Computed values

hydroxylated monoclinic HfO2(001), with 7.6 bridging OH per nm², band of the O-H stretch of hydrogen-bonded OH bonded to two Hf (3 modes per cell) at the reacting site before the step O-H* + MoO2Cl2 → O-MoO2Cl* + HCl, 1.1 nm² cell by PBEsol -> ⟨d⟩ of the stretching bonds 1.002 Å
amorphous Ga2O3, Ga atom (neighbours O at 1.88, 1.94, 1.96 and 2.11 Å; H at 1.59 Å; nearest metal Ga at 2.88 Å; 1.59 Å from the defect) at an O vacancy holding one H (charge -1; as H on metal; the missing O was bonded to 3 Ga; nearest metals Ga at 1.5 Å, Ga at 1.7 Å, Ga at 2.0 Å, Ga at 3.1 Å and Ga at 3.3 Å) by r2SCAN (remark: not checked against measurements; a learned potential made the glass; metals trap two of the electrons; without the cell's charged background, about 0.2 eV higher per unit of positive charge; with the core hole its sign may differ) -> initial-state ΔBE(Ga 1s) vs. the Ga mean in the defect-free film -0.08 eV, Ga 1s binding energy shift without final-state effects, relative to the same atom in the absence of the defect -0.20 eV
bilayer of HfSSe (Se-Hf-S from the bottom) on GaSe with its upper layer shifted 1/6 of the cell's long diagonal from AbbA AcB stacking, stacking written bottom first, anion sites capitalized, strained to a common cell, AbbA BaC stacking sits at 1/3 by r2SCAN+rVV10 (remark: not checked against measurements) -> total energy minus that of the AbbA BaC structure 36.74 meV per unit cell, spacing of the atomic planes bounding the van der Waals gap 3.586 Å, potential step (top vacuum minus bottom vacuum) -0.5 mV
monoclinic ZrO2(-111) hydroxylated to 4.5 bridged OH groups/nm², O atom (bonded to S, and to Zr of the surface) of intact adsorbed MeSO3H, coverage = 0.75/nm2 by r2SCAN+rVV10 (remark: at best metastable, as a reacted form is lower; a bond of the surface opens) -> O–S bond length 1.48 Å, O–Zr bond length to the surface 2.27 Å, height h above the top non-H atom of the adsorbate-free slab 1.0 Å
wurtzite BeO (space group No. 186), sulfur–vacancy pair moving on the oxygen sublattice, path: the lowest for long-range travel within one plane, charge +2 by PBEsol (remark: a rival form or path lies close; not checked against measurements) -> ΔP_min, lowest principal value of the transition-state elastic dipole tensor less the orientational average of the ground-state one (P > 0 for expansion) -8.5 eV, intermediate principal value of the saddle-point elastic dipole tensor relative to the orientation-averaged ground state (positive = expansive) 1.6 eV, max. principal value of the migration dipole tensor, transition state minus orientational average of the ground state (> 0 for expansion) 10.6 eV
amorphous mixed oxide of indium, gallium and zinc in the atomic proportions 2:1:1, O atom (of those within 4 Å) whose 1s level changes most at interstitial H (charge -1) by LAK ΔSCF on r2SCAN geometries (remark: not checked against measurements; a learned potential made the glass; without the cell's charged background, about 0.2 eV higher per unit of positive charge; some sites aren't minima in HSE06; some sites include a lasting rearrangement of the glass; most sites probably have a lower form) -> mean O 1s core-level binding-energy shift over the 4 sites bonded to 1 In, 1 Ga and 1 Zn (relative to the O mean in the defect-free film) -0.34 eV
H diffusion along the coincidence interface of Cu(111) with Ta-terminated trigonal Ta2N(0001), domain-matched at 13:9 surface unit cells, 13.9° twist, Ta2N carrying strains of -1.2% and -1.2% by PBEsol (remark: the same calculation in r2SCAN missed its lab check; an idealized interface) -> energy penalty for substitutional occupancy by H relative to its most stable state there 0.50 eV, interstitial H energy relative to the most stable H site there 0.00 eV
SiCl3N(C(CH3)(NCH(CH3)2))(CH(CH3)2) adsorbed on Ni/Si-terminated NiSi(010) (axes b < a < c) by detailed balance with unit sticking on rev-vdW-DF2 (remark: this method missed its lab check on binding energies; a lower, chelated state may have been missed) -> log10 of the thermal desorption rate constant k_des in s⁻¹ at 200 °C 6.2, log10 of the thermal desorption rate constant k_des in s⁻¹ at 300 °C 8.6, log10 of the thermal desorption rate constant k_des in s⁻¹ at 400 °C 10.2